Calculated properties

Within HISS, an O vacancy near the interface of amorphous HfO2 on amorphous In2O3 (3.7 Å into the amorphous In2O3 from interface 1, at a site bonded to 3 In) (remark: one site in one model; shallow levels aren't counted; a lower structure may be missing) is found to have a stable charge state q at EF = EV (amorphous In2O3) of 2 e and a stable defect charge for the Fermi level at the bottom of the conduction band of amorphous In2O3 of 0.00 e.